Calculations on polar Pca2₁ Hf0.5Zr0.5O2 containing Sc on 12.5% of cation sites together with compensating O-site vacancies on 3.12% of O sites (0% biaxial strain relative to the polar phase's (111) plane, lowest-energy orientation for this phase, one Hf14Zr14Sc4O62 SQS cell) with LDA (remark: not checked against measurements) yield a minimum pseudocubic lattice parameter of 5.009 angstrom, a median of the three pseudocubic lattice parameters of 5.037 angstrom and a longest pseudocubic lattice parameter of 5.145 angstrom.
With transition-state theory on RPBE with r²SCAN+rVV10's prefactor, we obtain for a single iron adatom at an A-type step, with its square microfacet, on Au(111) (remark: the same calculation in r2SCAN+rVV10 missed its lab check on barriers; the adatom is metastable, as it's lower once it enters or rearranges the surface) a k_edge per path for hopping along the step foot (T = 25 °C) of 3400 s⁻¹, a k_edge per path for hopping along the step foot (T = 100 °C) of 220000 s⁻¹, a k_edge per path for hopping along the step foot (T = 250 °C) of 2.6e+07 s⁻¹ and a k_edge per path for hopping along the step foot (T = 400 °C) of 3.7e+08 s⁻¹.
With r²SCAN+rVV10, we obtain for a surface O atom (bonded to 2 Hf, and to C of the adsorbate; 0.1 Å below the adsorbate-free surface's top heavy atom) beside intact adsorbed hexafluoroacetylacetone (enol) on monoclinic HfO2(001) after fluorination, with 7.6 F atoms/nm² in bridge sites (surface coverage 0.95 nm⁻²) (remark: one of several forms of this termination; the surface is metastable, as it has a lower form; at best metastable, as a reacted form is lower) a shortest O-Hf bond distance of 2.07 angstrom, a maximum O–Hf bond length of 2.17 angstrom and a surface–adsorbate O–C bond length of 1.45 angstrom.
Calculations on near-interface N_O in an a-Al2O3/a-InGaZn4O7 stack (depth in a-Al2O3 = 0.3 Å, relative to interface 1) with TASK (remark: one site in one model; one charge is only metastable; the glass itself may hold the carrier; includes a wider rearrangement of the stack; the same calculation in HSE06 missed its lab check) yield a +3/+2 CTL referenced to the VBM of amorphous InGaZn4O7 of -0.13 eV.
Calculations on solid Cr(C11H10)(CO)3 (C11H10 has SMILES C1=CC2CC1c1ccccc12) (molecular crystal, space group Pna2_1, Z = 4) with rev-vdW-DF2 (remark: this method missed its lab check on differences between like compounds; this functional's sublimation energies depend on the pseudopotentials) yield a static sublimation energy without vibrational contributions of 116.0 kJ/mol, a latent heat of sublimation at 298 K of 110.0 kJ/mol, an E(unrelaxed isolated molecule) − E(crystal per molecule) of 119.0 kJ/mol and an energy change on relaxing an isolated molecule from its crystal geometry of -3.0 kJ/mol.
With r²SCAN+rVV10, we obtain for the etch step *OH + *OH → *O + H2O(g) (H2O forming from OH and a neighbouring OH; once the site has reacted with 2 HBr) on clean IrO2(110) surface (1.20 nm² surface cell) (remark: not checked against measurements; the initial surface may have a lower form) an activation energy barrier of 2.77 eV and a reverse barrier height referenced to the adsorbed products of 1.28 eV.
Calculations on a pair made of a Sc dopant on a Zr site and a Ge dopant on a Zr site (Sc_Zr–Ge_Zr) in monoclinic ZrO2 (charge 0, spin 1/2, about C1 symmetry, nucleus: Sc with 6 O at 2.05 to 2.28 Å, part of the defect, 2.85 Å from the atom with the most spin) with HSE06 (remark: transition-metal guests' couplings missed their lab check; a lower, rearranged state exists) yield an a_iso(⁴⁵Sc) of 0.74 MHz and an axial ⁴⁵Sc HFC parameter b (A∥ = A_iso + 2b) of 1.38 MHz.
With r²SCAN+rVV10//rev-vdW-DF2, we obtain for the Langmuir–Hinshelwood step acac(ad) + O(ad) → CH3C(O)CHC(CH2)O(ad) + OH(ad) on Rh(100) (acac: acetylacetonate) (remark: the same calculation in rev-vdW-DF2 missed its lab check) an activation energy Ea (reference: reactants adsorbed separately) of 0.91 eV.
With optB88-vdW//rev-vdW-DF2, we obtain for COOH on Ru(0001) precovered with C7H11 (2,4-dimethylpentadienyl) at 1.3 per nm² (1.59 nm² cell, dmpd: 2,4-dimethylpentadienyl) (remark: the same calculation in rev-vdW-DF2 missed its lab check on clean surfaces) an E_f [H2O(g)/CH4(g)/H2(g) reference] of 0.91 eV.
With LAK on r²SCAN geometries, we obtain for an In atom (bonded to 6 O at 2.14 to 2.27 Å) in amorphous indium-gallium oxide (3:1 In:Ga) (quenched structure 5, no defects) (remark: such values missed their lab check, which had only other elements; a learned potential made the glass) a C_Q(¹¹⁵In) of 126 MHz.
With r²SCAN, we obtain for a pair made of a Si monovacancy and a Sc dopant on a Si site (V_Si–Sc_Si) in 4H-SiC (hk configuration on the Si sublattice, M = 2 μB (q = -1) and 3 μB (q = -2), metastable geometry in the -1 charge state) (remark: the same atoms are lower as another defect; may be a broken-symmetry spin state; the spin is unsure; the pair isn't bound at some charges; such values missed their lab check) an energy released on relaxing charge state -1 from the equilibrium geometry of charge state -2 to its own of 0.22 eV, a Huang–Rhys factor S for relaxation in charge state -1 from the geometry of charge state -2 of 3.3, an effective phonon energy ħΩ in charge state -1, along the -1/-2 configuration coordinate of 52 meV, an energy released on relaxing charge state -2 from the equilibrium geometry of charge state -1 to its own of 0.23 eV, a Huang–Rhys factor S for relaxation in charge state -2 from the geometry of charge state -1 of 3.4 and an effective phonon energy ħΩ in charge state -2, along the -1/-2 configuration coordinate of 53 meV.
Calculations on an ordered monolayer of C6H6O (R-OH → RO* + H*, R = phenyl, H* on a surface anion) on pristine (001) facet of monoclinic-phase WO3 (coverage 3.69 molecules nm⁻², 2 per surface cell) with r²SCAN+rVV10 on rev-vdW-DF2 geometries (remark: this kind of calculation missed its lab check; such changes were mostly too negative; protons moved, so the layer isn't quite the equation's product) yield a Φ_coated − Φ_uncoated (step in E_vac at zero band bending) of -1.27 eV.
Calculations on a single Pt atom adsorbed on the Al(111) surface at a biaxial tensile strain of 1.5% with r²SCAN+rVV10 (remark: the adatom is metastable, as it's lower once it enters or rearranges the surface) yield an energy change on exchange with a surface atom of -0.908 eV.
With r²SCAN+rVV10, we obtain for the etch step (*N)SiF3 + COF2(g) → *N(COF) + SiF4(g) (COF2 breaking the last Si-N back bond; once the site has reacted with 2 HF; the site also has a dative bond) on β-Si3N4(0001) with 6.0 NH2 and 6.0 NH per nm² (1.50 nm² cell) (remark: this method missed its lab check on barriers; a higher saddle may lie on the way; a lower path may exist; other bonds change too; the by-product is still bonded; the reference surface relaxed to a lower form; the saddle covers only a later part of the step; the saddle covers only part of the step) a reverse activation barrier with respect to the adsorbed final state of 3.12 eV.
With rev-vdW-DF2, we obtain for the band of the N-N stretch of NH2 bonded to Mo and N (mixed with the wag of NH2 bonded to Mo and N; one mode per cell) at the reacting site after the step N2H4 → NHNH2* + H* (N2H4 dissociates at a bond to H) on Mo(110)-(2×1)-O surface, 0.5 ML O in threefold hollows (cell area 1.1 nm²) (remark: not checked against measurements; the product may have lower forms) a per-cell infrared absorption intensity for light polarized normal to the surface of 9.1 km/mol.
Calculations on the product complex of the gas-phase protolysis Mo(CH2CHCH2)Cp(CO)2 + H2O2 → Mo(OOH)Cp(CO)2 + CH3CHCH2 (singlet) with PW6B95-D3(BJ)//ωB97X-D3(BJ) (remark: not checked against measurements) yield a H − H(separated reactants) at 298 K of -17.5 kJ/mol.
Calculations on CuZn in Pm-3m (in shear on (112) along [-1-11], other stresses relaxed) with r²SCAN yield a length of the most stretched Cu–Cu bond at 0% shear strain of 2.919 angstrom, a length of the most stretched Cu–Cu bond at 1.4% shear strain of 2.947 angstrom, a length of the most stretched Cu–Cu bond at 3.5% shear strain of 2.989 angstrom, a length of the most stretched Cu–Cu bond at 4.4% shear strain of 3.006 angstrom, a length of the most stretched Cu–Cu bond at 5.2% shear strain of 3.023 angstrom and a length of the most stretched Cu–Cu bond at 5.7% shear strain of 3.033 angstrom.
Calculations on an In atom (bonded to 6 O; 2.89 Å from the defect) at two interstitial H from a split H2 (charge 0; as one H on metal and a hydroxyl; the metals nearest to either H are Zn at 1.7 Å, Zn at 1.8 Å, In at 2.7 Å, Zn at 2.7 Å and Zn at 2.7 Å) in amorphous In-Ga-Zn-O (In:Ga:Zn = 5:1:6) with r²SCAN (remark: not checked against measurements; a learned potential made the glass; with the core hole its sign may differ) yield an In 1s BE shift (initial state only) vs. mean In BE of the defect-free film of -0.22 eV and an In 1s BE shift (initial state only, same atom, defective minus pristine) of 0.31 eV.
Calculations on a threefold-coordinated Ge atom with one dangling bond and three Ge neighbours, near the interface between Al2O3 and Ge(001) (0.6 Å into the Ge from interface 2, the lower (001) face of Ge against Al2O3, total charge 0, reaction: Ge• + HF → Ge-F + H) with r²SCAN (remark: one path at one site in one model; the start was held apart, and is no minimum; the released atom ends up bonded, not free; more than one step, with one saddle converged; the path dips below its start; the products have a lower arrangement; only H's modes are counted, with one too many at the saddle; not checked against measurements) yield a ZPE(TS) − ZPE(initial state), H isotope of -0.062 eV, a zero-point energy correction to the forward activation energy, with deuterium of -0.044 eV, a zero-point vibrational energy correction to the reverse activation barrier, ordinary hydrogen (¹H) of -0.013 eV, a zero-point contribution to the barrier of the back reaction with deuterium of -0.009 eV, a zero-point vibrational energy (ZPVE) correction to the energy of reaction, with H of -0.048 eV and a zero-point vibrational energy (ZPVE) correction to the energy of reaction, deuterium case of -0.034 eV.
Calculations on ZrSSe(Se-Zr-S)/SnS2 on sliding AbC AbC → AbC BcA, ZrSSe on top and its atoms listed from the bottom (stacking order: bottom → top, anions: uppercase, in-plane lattices: strained to match) with LDA (remark: not checked against measurements; the LDA lacks long-range dispersion) yield an interlayer binding energy, AbC AbC stacking of 13.57 meV/Å^2.
With rev-vdW-DF2, we obtain for the band of the O-H stretch of hydrogen-bonded OH bonded to Si (one mode per cell) at the reacting site before the step O-MoOCl3* + H2O → O-MoOCl2(OH)* + HCl (earlier: MoOCl4 binds at O-H and loses Cl as HCl) on α-cristobalite SiO2(101) with 4.9 single silanols per nm² (1.6 nm² cell) (remark: not checked against measurements) a per-cell infrared absorption intensity for light polarized normal to the surface of 130 km/mol.
Calculations on the band of the Si-O stretch of OH bonded to Si (one mode per cell) on Si(111), with one OH on each top Si atom (1.2 nm² cell) with PBEsol (remark: not checked against measurements; an idealized termination; rough, from few k-points) yield an infrared intensity per cell, sum of the two in-plane polarizations of 63 km/mol.
With ωB97X-D3(BJ), we obtain for gaseous Co(NH2)(iPr-amd)⁺ (quintet, cation of: amido(N,N'-diisopropylacetamidinato)cobalt) (remark: a ground state's spin is unsure) a shortest central atom–ligand distance d(Co–N) of 1.794 angstrom, a maximum centre-to-ligand Co–N distance of 2.087 angstrom, a smallest angle between two Co–N bonds at the same Co atom of 63 ° and a maximum N-Co-N angle of 167 °.
With HSE06, we obtain for a pair made of an O monovacancy and a F dopant on an O site (V_O–F_O) in wurtzite BeO in #186 (most favourable atomic arrangement for each defect charge) (remark: not checked against measurements) a formation energy change ΔE_form at the VBM for defect charge +1 and a -1.5% hydrostatic change in cell volume of 0 meV, a formation energy change ΔE_form at the VBM for defect charge +1 and a +1.5% hydrostatic change in cell volume of -9 meV, a formation energy at -2% (001) biaxial strain relative to the unstrained crystal, charge state +1, Fermi level at the valence band maximum of -50 meV, a formation energy at +2% (001) biaxial strain relative to the unstrained crystal, charge state +1, Fermi level at the valence band maximum of 74 meV, a change in defect formation energy at -1% strain under uniaxial stress along [100] for charge state +1, most favorable orientation, Fermi level at the VBM of -14 meV and a change in defect formation energy at +1% strain under uniaxial stress along [100] for charge state +1, most favorable orientation, Fermi level at the VBM of 13 meV.
With HSE06, we obtain for N on P's site next to a vacancy of Ga in zinc-blende GaP in F-43m (charge -1, spin 1, about C3v symmetry, nucleus: Ga with 4 P at 2.36 to 2.39 Å, 2.36 Å from the atom with the most spin, mean of 6 alike) (remark: the isotropic part lacks core polarization) a smallest-magnitude principal value of the ⁶⁹Ga hyperfine tensor of -1.66 MHz, a middle principal value of A(⁶⁹Ga) by magnitude of -10.6 MHz and a ⁶⁹Ga A-tensor eigenvalue of largest magnitude of -12.0 MHz.
With r²SCAN+rVV10//rev-vdW-DF2, we obtain for PF3 on a NiSi(010) surface terminated by both Ni and Si atoms (indexed with b < a < c) (remark: the same calculation in rev-vdW-DF2 missed its lab check on binding energies) an adsorption Gibbs free energy ΔG_ads(T, p) at T = 200 °C and p = 10 Pa, harmonic approximation of -0.07 eV, an adsorption Gibbs free energy ΔG_ads(T, p) at T = 300 °C and p = 10 Pa, harmonic approximation of 0.18 eV and an adsorption Gibbs free energy ΔG_ads(T, p) at T = 400 °C and p = 10 Pa, harmonic approximation of 0.42 eV.
With HISS, we obtain for the B–vacancy pair (V_C–B_C) in C in #227 (N↑ − N↓ equivalent to 1 μB at q = -2 and 0 μB at q = -3) (remark: the pair isn't bound at some charges; an unsure charge correction; such values missed their lab check) a vertical photoluminescence energy for electron capture at charge -2 of 0.21 eV, an E_opt (vertical), electron photoionization to the conduction band from charge -3 of 0.62 eV, a vertical PL energy, valence band hole captured by the defect at q = -3 of 5.40 eV and a vertical photoionisation energy for hole release from charge state -2 of 5.81 eV.
With ωB97M-V/SMD//B3LYP-D4, we obtain for the aqueous cleavage of the Si-H bond of SiH2(CH3)-H (a cluster model of hydrogen-rich SiC or SiCO) by water (pure water, 3 explicit water molecules added, direct reaction, no adduct formed) (remark: this method missed its lab check) a Gibbs energy of activation at 25 °C taken as the largest increase from the reactants or any preceding minimum of 138.8 kJ/mol and a log10(k_Eyring/s⁻¹) per bond at 25 °C in pure water of -11.5.
Calculations on La on Zr's site next to a vacancy of O in HfZrO4 in Pc (polar orthorhombic phase, Hf and Zr in alternate (001) planes, charge -3, on the O site with 2 Zr at 2.04 to 2.16 Å and 1 Hf at 2.13 Å, atom: Zr with 6 O at 2.11 to 2.35 Å, 2.1 Å from the defect) with HSE06 ΔSCF on r²SCAN geometries (remark: such values missed their lab check, which had only other elements) yield a ΔEB(Zr 3d) relative to the perfect crystal of -2.98 eV.
With ωB97M-V/SMD//B3LYP-D4, we obtain for H3PO4-assisted hydrolysis of the Si–Ge bond in the SiGe cluster model SiH(GeH3)(OH)-GeH3 in aqueous solution (direct reaction in 1 M etchant without forming an adduct, 3 extra explicit solvent waters) (remark: this method missed its lab check; the change with temperature is unreliable; ωB97M-V's barriers for Ge and SiGe are far above those from measured etch rates) a Gibbs energy of activation at 80 °C taken as the largest increase from the reactants or any preceding minimum of 109.1 kJ/mol, a log10 of the pseudo-first-order Eyring rate constant per bond in s⁻¹ at 80 °C and 1 mol/L etchant of -3.3, a Gibbs energy of activation at 160 °C taken as the largest increase from the reactants or any preceding minimum of 126.6 kJ/mol and a log10 of the pseudo-first-order Eyring rate constant per bond in s⁻¹ at 160 °C and 1 mol/L etchant of -2.3.
Calculations on H interstitial near the Ge(001) interface with GeO2 (position 0.3 Å into a-GeO2 from interface 2, 1 O nearest neighbours at charge +1, 1 Ge nearest neighbours at charge -1, EF at the top of the Ge valence band, chemical potential set by H2 molecules) with HISS (remark: one site in one model; its rebonding leaves an atom further out short of a bond; not checked against measurements) yield a ΔHf (q = 0) of 1.19 eV and a ΔHf (q = -1) of 1.78 eV.
Calculations on Ag on N's site in Ta4N3 in I4/mmm (vacancy-ordered rock-salt structure, the lowest of the inequivalent sites) with optB86b-vdW on r²SCAN geometries (remark: not checked against measurements) yield a dissolution energy of Ag with bulk Ag and N2 as reference states of 8.77 eV.